First-principles data

We ran r2SCAN on amorphous Al2O3 with a MgW metal gate (remark: a learned potential made the glass) and found that its electrode work function (WF) after interface cleavage is 3.434 eV and its unrelaxed W_sep is 1.738 J m-2.